{"formula": "trigonal AlInN2", "sg": "P3m1, No. 156", "case": "(11-20) surface, slab thickness = 10.0 Å", "xc": "PBE", "electron affinity [eV]": 4.29}
{"formula": "chalcopyrite CuInSe2", "sg": "I-42d", "case": "Ti substituting for In, 1 in 8", "xc": "PBEsol", "net spin moment of the cell [μB]": 0.926, "largest spin moment on one atom [μB]": 0.603}
{"formula": "hexagonal WSi2", "sg": "P6222", "case": "(0001) surface, 11.0 Å film", "xc": "RPBE", "work function [eV]": 4.18, "experimental value": "WSi2 (I4/mmm): work function = 4.62 eV"}
{"formula": "monoclinic Hf2S6Sn", "sg": "C2/m, No. 12", "case": "two-dimensional crystal, 2 ML", "xc": "HSE06@PBE", "theoretical band gap [eV]": 1.86}
{"formula": "Al2O3", "case": "(0001)-cut slab, t ≈ 9 Å, outermost Al atoms replaced with Ga", "xc": "PBE0@PBE", "theoretical smallest direct gap [eV]": 6.513}
{"formula": "tetragonal CoHfNiSi2", "sg": "I-4m2, No. 119", "case": "neutral vacant nickel site, 25-site supercell", "xc": "r2SCAN", "remark": "doubtful", "net spin moment of the cell [μB]": 2.943}
{"formula": "trigonal AlIn3N4", "sg": "P3m1, No. 156", "xc": "r2SCAN0", "theoretical widest gap near the Fermi level [eV]": 2.175, "theoretical gap between filled and empty levels [eV]": 2.175}
{"formula": "trigonal MoSSe3W", "sg": "P3m1, No. 156", "case": "bromine at the selenium position (site 3 of 3), 1 in every 12 substituted", "xc": "PBE+D3(BJ)", "lattice constant a [Å]": 3.238, "lattice constant c [Å]": 12.61, "mean distance from the doped site to its 3 nearest neighbours [Å]": 2.608, "change in volume per atom [%]": -0.138}